| compound | symmetry | theory | result |
|---|---|---|---|
| YMg<sub>4</sub>Ag | No. 51 | r²SCAN | unscreened plasma energy of free electrons 4.03 eV; least unscreened plasma energy over polarisations 3.38 eV; lowest plasmon 10.40 eV; plasmonic quality −ε1/ε2 at 633 nm 0.84; sunlight absorbed by an opaque piece 29 %; daylight through a 10 nm film 25 % |
| ZrRhAuZn | No. 119 | r²SCAN | unscreened plasma energy of free electrons 1.92 eV; least unscreened plasma energy over polarisations 1.71 eV; lowest plasmon 13.00 eV; sunlight absorbed by an opaque piece 45 %; daylight through a 10 nm film 18 %; width of hyperbolic range 0.00 eV |
| VCrC | No. 156 | r²SCAN | unscreened plasma energy of free electrons 3.78 eV; lowest plasmon 12.31 eV; sunlight absorbed by an opaque piece 40 %; daylight through a 10 nm film 14 %; mean interband ε2 from 800 to 2500 nm 41 |
| Cu<sub>8</sub>Al<sub>2</sub>Ge | No. 12 | r²SCAN | unscreened plasma energy of free electrons 7.23 eV; least unscreened plasma energy over polarisations 6.92 eV; lowest plasmon 17.18 eV; plasmonic quality −ε1/ε2 at 633 nm 0.91; sunlight absorbed by an opaque piece 25 %; daylight through a 10 nm film 31 % |